crystal & symmetry & method & average volume of yttrium atoms by Bader partitioning [Å3] & average volume of scandium atoms by Bader partitioning [Å3] & average volume of ruthenium atoms by Bader partitioning [Å3] & average volume of iridium atoms by Bader partitioning [Å3] \\
\hline
YScRuIr & F-43m & DFT (r2SCAN) & 13.2 & 10.3 & 22.5 & 26.1 \\